Simulation summary

TiMoS2Te2 (space group P-6m2), biaxial ε_∥ = -0.75%, (0001) plane
functional: DFT-LDA
average volume per atom: 20.5 Å3/atom

ordered Sc0.5Ga0.5N (space group P3m1)
functional: PBE+D2
remark: doubtful: it includes the strain energy of another functional's geometry
E_f: -1.12 eV/atom